DFT results

crystal  case  theory  remark  result
amorphous multicomponent oxide with In, Ga and Zn cations in a mole ratio of 1:4:1  Ga atom (bonded to 5 O; 3.29 Å from the defect) at interstitial H (charge -1; as a hydroxyl; nearest metals Ga at 2.4 Å, Ga at 2.5 Å, Ga at 2.9 Å, In at 3.1 Å and Ga at 3.3 Å)  LAK on r2SCAN geometries  such values missed their lab check; a learned potential made the glass; metals trap two of the electrons, and in HSE06 such forms are almost never as stable as charge +1  nuclear quadrupole coupling constant C_Q of ⁷¹Ga 15.9 MHz
uncovered (0001) face of ruthenium  band of the up-and-down vibration of H bonded to three Ru (one mode per cell) at the reacting site before the step Et* + H* → C2H6 (earlier: C2H6 dissociates at a bond to H), 1.0 nm² surface cell  r2SCAN+rVV10  -  weight of the assigned motion in the band 76 %
gas-phase reaction Ru(CH2CHCH2)2(cod) → Ru(cyclo[CH2CH2CHCHCH2CHCHCH])(CH2CHCH2) + CH3CHCH2  cod: 1,5-cyclooctadiene  optB88-vdW//PBE0-D3(BJ)  the same calculation in ωB97M-V missed its lab check on main-group barriers  activation enthalpy of an individual reaction step at 298 K 236.9 kJ mol⁻¹
a-SiO2 with an OH site density of 4.1 sites/nm²  reaction O-H* + Ru(tmm)(CO)3 → O-Ru(CO)3(tmm·H)* (Ru(tmm)(CO)3 = tricarbonyl(trimethylenemethane)ruthenium) at a full inhibitor layer of trimethoxy(propyl)silane (bound by Si(nPr)(OMe)3 + H* → SiC5H13O2* + CH4O; 2.8 per nm²), less one molecule per cell,, surface cell area 1.45 nm²  rev-vdW-DF2//r2SCAN+rVV10  not checked against measurements; an unconfirmed saddle; one patch of a glass that a learned potential made; the slab has a lower form  E_TS relative to the separated reactants 0.83 eV; barrier height measured from the adsorbed state 1.60 eV; E_TS(inhibited) − E_TS(uninhibited), each at its best site 0.59 eV
Si–H oxidation reaction between Si(OH)F2-H and H2O2 in water  reactants plus 3 explicit H2O, etchant conc. 1 M, multistep oxidative route  ωB97M-V/C-PCM//B3LYP-D4  this method missed its lab check  ΔG(separated reactants → reactant complex) at 25 °C 18.4 kJ mol⁻¹; Gibbs free energy of the intermediate (adduct) relative to the separated reactants at 25 °C 47.7 kJ mol⁻¹; Gibbs energy at 25 °C of the second activated complex (formation of H–O, scission of Si–H and O–O, transfer of hydrogen) taking the separated reactants as zero 98.4 kJ mol⁻¹; ΔG_PC relative to isolated reactants (T = 25 °C) -437.3 kJ mol⁻¹
Si substituting for Hf at the 180° domain wall on (110) in ferroelectric orthorhombic (Pca2_1) Hf0.5Zr0.5O2  with the tetragonal pattern reversed and the polar layers in register, cations ordered in planes that alternate along c, charge 0, defect at (0, 0, 0) of the non-polar parent's cell, one defect per 74 Å² of wall  r2SCAN on r2SCAN+rVV10 geometries  not checked against measurements; the wall is held partway through a step, so it depends on the defects' spacing  defect-to-DW binding energy (positive means attraction) 0.382 eV
otherwise H-saturated Si(001)(2×1)  reaction CH3* + H* → CH4(g) (recombinative desorption) at neighbouring atoms of two dimers in one row (Si-CH3 and Si-H), 2.36 nm² supercell  transition-state theory on rev-vdW-DF2//r2SCAN+rVV10  r2SCAN+rVV10 missed its lab check on barriers; a state with two lone dangling bonds may have a lower, spin-polarized form  log₁₀ of the first-order rate constant for barrier crossing at 400 °C, in s⁻¹ -7.7; log₁₀ of the first-order rate constant for barrier crossing at 600 °C, in s⁻¹ -2.9; log₁₀ of the first-order rate constant for barrier crossing at 800 °C, in s⁻¹ 0.2; log₁₀ of the first-order rate constant for barrier crossing at 1000 °C, in s⁻¹ 2.3
aqueous SiH3-F + H2O reaction (Si-F cleavage)  model with 3 extra explicit waters, reacting associatively in pure water  ωB97M-V/SMD//B3LYP-D4  this method missed its lab check  gas-phase electronic component of the free-energy barrier at 25 °C 106.0 kJ mol⁻¹; implicit solvation contribution to the free energy barrier at 25 °C -85.2 kJ mol⁻¹; ZPE contribution to ΔG‡ at 25 °C 5.6 kJ mol⁻¹; thermal enthalpy component of the free energy barrier at 25 °C -3.0 kJ mol⁻¹; −TΔS contribution to ΔG‡ at 25 °C 41.5 kJ mol⁻¹
amorphous HfO2 with 6.7 OH per nm²  reaction C6H11O* + H2 → C6H12O + H* at a full inhibitor layer of 3-hexyne (bound by hexyne + H* → C6H11*; 2.5 per nm²), 1.19 nm² cell  ωB97M-V//r2SCAN+rVV10  r2SCAN+rVV10 missed its lab check on layers' densities and losses; a lower path may exist; one patch of a glass that a learned potential made; the reference surface relaxed to a lower form  E_TS relative to the separated reactants 1.72 eV
thermal ALD of Rh on Rh(111) using sequential pulses of CpRh(C2H4)2, O2 and NH3  doses: 10 Pa for 2 s then 100 Pa for 10 s then 100 Pa for 10 s, with 5 s purges  a mean-field microkinetic model on r2SCAN+rVV10//rev-vdW-DF2 (worse than guessing on published processes)  this model missed its lab check; the model has no sink for the precursor's carbon, so any that stays limits growth; the slab's lower magnetic state isn't used; self-limited growth  net Rh GPC at 300 °C 2.8 atoms/nm²; net Rh GPC at 400 °C 2.8 atoms/nm²
clean (111) facet of Cu  bis(ethylcyclopentadienyl)ruthenium adsorbed on a full inhibitor layer of butylphosphonic acid (bound by BuPO3H2 → PC4H10O3* + ½ H2; 5.4 per nm²), less one molecule per cell,, surface cell area 1.48 nm²  r2SCAN+rVV10  not checked against measurements; the reference layer relaxed to a lower form  adsorption energy for molecular (undissociated) adsorption, negative if favorable -0.53 eV
w-Al0.83Sc0.17N:Lu with Lu at 16.7% of cation sites  fully relaxed, single Al32Sc8Lu8N48 SQS  PBEsol  not checked against measurements  unit-cell edge length a 3.293 angstrom; c lattice parameter 5.041 angstrom